compound, symmetry, theory, mean electron mass [electron masses]
Pb2SSe3Zn2, #6, PBE, 0.26
ordered Hf0.75Zr0.25O2, #121, LDA, 0.78